First-principles data

- regular As-As bond near the Al2O3/As-terminated In0.5Ga0.5As(001) interface, 1.2 Å into the In0.5Ga0.5As from interface 1, the upper As-terminated (001) face of In0.5Ga0.5As against Al2O3, total charge 0, reaction: among the atoms of As-As + NH3, a step that breaks As-Al, O-Al and N-H and forms As-H: r2SCAN+rVV10 (remark: one path at one site in one model; a more direct path may be much lower; the products have a lower arrangement; not checked against measurements) reverse reaction barrier 1.01 eV
- amorphous In-Ga-Zn-O (In:Ga:Zn = 3:1:1), In atom (bonded to 5 O at 2.06 to 2.29 Å), non-defective cell, melt-quench realization 6: LAK on r2SCAN geometries (remark: such values missed their lab check, which had only other elements; a learned potential made the glass) quadrupole coupling constant C_Q of ¹¹⁵In 160 MHz
- amorphous GaZnO_x (Ga/Zn = 1/2), O atom (bonded to 2 Ga and 1 Zn; 3.29 Å from the defect) at an O vacancy (charge +2; the missing O was bonded to 1 Ga and 3 Zn; nearest metals Zn at 2.3 Å, Zn at 2.8 Å, Zn at 3.3 Å, Zn at 3.3 Å and Zn at 3.6 Å): DFT-r2SCAN (remark: such values missed their lab check; a learned potential made the glass; includes a lasting rearrangement of the glass) ¹⁷O NMR quadrupolar coupling parameter C_Q 4.30 MHz, EFG asymmetry parameter η 0.82
- uncovered amorphous Al2O3 surface, ligand transfer O* + MoF6 → O-MoF5* + F*, which hands F to a top Al atom (originally bonded to 3 O), in-plane supercell area: 1.11 nm2: RPBE//r2SCAN+rVV10 (remark: not checked against measurements; a halogen has also taken the site of a surface O; one patch of a glass that a learned potential made) ΔE (separated reactants → product, best site) -1.75 eV
- aqueous [Mn(CH2N5)2(H2O)4] complex, octahedral, sextet, ligand bound by 2 ring N; ligand, in any protonation state: 5-aminotetrazolate: ωB97M-V/SMD//B3LYP-D4 with no outer waters lowest Wiberg bond order from Mn to the ligand's ring N 0.20, highest Wiberg bond order from Mn to the ligand's ring N 0.21, lowest Mn–O(H2O) WBI 0.13, maximum manganese–water bond order (Wiberg) 0.14
- amorphous phase of Sc2O3, one Ne atom, at one cell's bottleneck, in a ring of 4 Sc and 4 O atoms, centred 1.54 Å from the nearest atom of the undisturbed glass, closest contact Ne to Sc 2.23 Å, at the transition state: r2SCAN+rVV10 (remark: a learned potential made the glass; bonds of the glass change) Ne Bader charge -0.08 e, largest single-atom displacement of the glass network 1.33 Å, E_strain (glass) 1.07 eV
- perovskite SrTiO3 with 4 Sr replaced by Ca in a supercell of 8 formula units, (111) film in coherent epitaxy on SrRuO3, one quasi-random atomic arrangement of symmetry P1: DFT-PBEsol (remark: not checked against measurements; the perovskite cell's tilts and polarity may come from its cation order) deformation energy vs. the unstressed lattice 15.3 meV per formula unit
- amorphous In-Ga-Zn-O (In:Ga:Zn = 1:3:6), O atom (neighbours Ga at 1.84 Å (which has 4 O), Ga at 1.88 Å (3 O), Zn at 1.97 Å (4 O); 3.0 Å from the defect) at an O vacancy holding one H (charge 0; as H on metal; the missing O was bonded to 1 Ga and 3 Zn; nearest metals Zn at 1.6 Å, Ga at 1.8 Å, Zn at 2.2 Å, Zn at 2.7 Å and Zn at 3.5 Å): LAK on r2SCAN geometries (remark: not checked against measurements; a learned potential made the glass; this form is never the stable one in HSE06) ¹⁷O isotropic hfcc -42.3 MHz, smallest-magnitude principal value of the ¹⁷O hyperfine tensor -34.6 MHz, intermediate-magnitude principal component of the oxygen-17 hyperfine interaction -34.8 MHz, ¹⁷O hyperfine coupling Azz (largest-magnitude principal value) -57.7 MHz
- cubic Y2O3 in Ia-3, Ge on Y's site next to Ge on Y's site, charge -2, on the Y site with 6 O at 2.25 to 2.33 Å and the Y site with 6 O at 2.28 Å: DFT-r2SCAN average Bader charge of 2 Y atoms 4.6 Å from the defect center 2.19 e, Y Bader charge (one atom, 4.8 Å from the defect center) 2.20 e, Y Bader charge (one atom, 4.9 Å from the defect center) 2.19 e
- LuCu2 in Imma: PBEsol + Boltzmann transport (remark: the same calculation in r2SCAN missed its lab check) a-axis electron mean free path at 295 K, ρλ/ρph 6.94 nm, EMFP at 295 K, ∥ b (ρλ product / phonon-limited resistivity) 7.81 nm, λc at 295 K, electron mean free path from (ρλ)_c/ρph,c 6.29 nm, λe along a (current-weighted, T = 295 K) 8.02 nm, b-axis electron mean free path at 295 K (current-weighted average) 9.16 nm, c-axis electron mean free path at 295 K (current-weighted average) 7.08 nm
- reaction of the OH⁻ anion with Ti(OH)3–OTi(OH)3 (model compound for TiO2) that cleaves the Ti–O linkage in water, explicit solvation by 4 extra waters, 1 molar etchant, hydrolytic mechanism: r2SCAN-D4/SMD//B3LYP-D4 (remark: this method missed its lab check; the change with temperature is unreliable; the metal has fewer neighbors than in many solids, so may react far more easily than its film; the metal may hold too few waters; ωB97M-V's barriers on metals are below measured ones; forms with a further bridge, which can be much lower, were left out) log10 k (Eyring, per bond, k in s⁻¹, 80 °C, 1 M etchant) 6.6
- bare Ge(100), with buckled dimers (p(2×2)), Si atom (bonded to H and 3 N) of intact adsorbed SiH(NMe2)3, coverage 0.78 per nm²: r2SCAN+rVV10 Si-H bond distance 1.47 Å, distance from Si to its nearest bonded N neighbour 1.70 Å, longest Si–N bond 1.81 Å, height h above the top non-H atom of the adsorbate-free slab 2.0 Å
- gaseous MnEt(CO)5⁺, doublet, cation of: pentacarbonyl(ethyl)manganese: ωB97X-D3(BJ) shortest Mn–C bond length (central atom to ligand) 1.878 Å, maximum Mn–C distance (central atom to ligand) 2.158 Å, min ∠C-Mn-C 74 deg, largest C–Mn–C bond angle 179 deg
- uncovered (111) face of In2O3 in its bixbyite form, F atom (in F5Mo; bonded to Mo; one of 2 alike) of reacted MoF6 (split into F5MoO (with O from the slab, on In) and F (on In)), θ = 0.56 nm⁻²: r2SCAN+rVV10 (remark: other products may be lower) F-Mo bond distance 1.83 Å, height h above the top non-H atom of the adsorbate-free slab 3.0 Å
- Mo in Im-3m, (210) surface, 15.5 Å slab, with a stepped cut in a cell of 3.15 × 14.09 Å, for the outermost Mo atom: DFT-r2SCAN (remark: r2SCAN probably overstates the clean faces' magnetism) Bader effective charge Q -0.12 e, nearest-neighbour Mo-Mo distance 2.54 Å
- hydroxylated rutile SnO2(110), with 4.7 terminal OH and 4.7 bridging OH per nm², ordered monolayer of the aminosilane C22H49NSi (O-H* + R-SiMe2(NMe2) → O-SiMe2R* + HNMe2, R = octadecyl), 3.11 molecules/nm², 2 per cell: rev-vdW-DF2 (remark: sensitive to the slab's thickness) tail gauche bond count 1 per cell, average number of bonds to the surface 1 per molecule, bond length ⟨r(Si_mol–O_surf)⟩ 1.72 Å
- HfZrO4 in Pc, Ti on Hf's site next to interstitial H, polar orthorhombic phase, Hf and Zr in alternate (001) planes, charge -2, spin 1/2, about C1 symmetry, nucleus: Zr with 7 O at 2.05 to 2.25 Å, 3.42 Å from the atom with the most spin: DFT-HSE06 (remark: not checked against measurements) e²qQ/h (⁹¹Zr) -20.8 MHz, EFG asymmetry parameter η 0.67
- alpha-quartz silica in P3_221, Al_Si-S_O pair, charge +2, spin 1/2, about C1 symmetry, nucleus: O with 2 Si at 1.59 to 1.64 Å, 3.05 Å from the atom with the most spin: DFT-HSE06 ¹⁷O A_iso -7.54 MHz, ¹⁷O anisotropic HFCC A_aniso (A∥ = A_iso + 2A_aniso) -1.99 MHz, ¹⁷O CQ -5.86 MHz, EFG asymmetry parameter η 0.25, ∫(ρ↑ − ρ↓) dV over the atom's Voronoi cell 0.013 electrons, spin-up minus spin-down s occupation in the atom's PAW sphere 0.001 electrons
- Si0.5Ge0.5(100) with the buckled-dimer p(2×2) reconstruction, originally bare, with an adsorbed O density of 3.3 atoms nm⁻², in-plane supercell area: 1.23 nm2: r2SCAN+rVV10 (remark: a rebuilt layer, which a real surface needn't reach; one random arrangement of the alloy) mean QTAIM (Bader) atomic charge of added O bonded to 2 Si -1.68 e, d_O-Si (avg.), added O bound to 2 Si 1.640 Å
- single Cl adatom on the Re(0001) surface: r2SCAN+rVV10 adatom–Re bond length (shortest) at the lowest-barrier diffusion transition state 2.48 Å, Δz from the clean surface's topmost atom, at the saddle point of the hop with the lowest activation energy 2.12 Å, atoms-in-molecules (AIM) charge at the saddle point of the minimum-barrier hop -0.55 e, abs(ms) of the adatom from Hirshfeld partitioning, saddle point of the lowest-barrier hop 0.00 μB
- monoclinic zirconia, point defect C_O, on O bonded to 4 Zr at 2.21 Å on average, magnetization 1 μB per cell at charge +1 and 0 μB per cell at charge 0, not the lowest-energy form at charge +1: r2SCAN + one-dimensional multiphonon theory with HSE06 coupling (remark: one charge is never the lowest (negative U); other routes probably dominate; depends on where the coupling is taken; such values missed their lab check badly, and real capture can be far faster) electron trapping cross-section at 300 K, direct multiphonon mechanism, trap charge +1 before capture 1.3e-15 cm²
- cubic BN (F-43m) with Ge on 3.12% of the N sites (2.7×10²¹ cm⁻³), periodic array of neutral dopants, at the undoped r2SCAN lattice, site symmetry 3m, no spin-orbit coupling: LAK on r2SCAN geometries (remark: not checked against measurements; another form is close in energy, and other methods may prefer it) total magnetic moment per dopant 1 μB, local magnetic moment of Ge 0.33 μB, mag. moment on the atoms bonded to Ge 0.27 μB
- rutile-phase GeO2 (space group P42/mnm) with 2.08% of the Ge atoms replaced by Sb (7.5×10²⁰ cm⁻³), periodic charge-neutral doping, pristine r2SCAN lattice constants, SOC not included: DFT-r2SCAN (remark: not checked against measurements) number of conduction-band electrons per donor 1
- Cl solute at the Σ9 (114)[1-10] STGB in fcc Ir, substitutional solute on the Ir site, 3.19 atoms nm⁻²: LAK + Landauer transport (remark: the same calculation in r2SCAN missed its lab check on pure metals' clean boundaries; a lower structure may exist; may not be converged) ΔRA relative to the clean boundary 0.185 fΩ m², AR 0.755 fΩ m², mean reflection coefficient for electrons 60.4 %, G/A (Landauer) 0.8001 ×10¹⁵ S/m²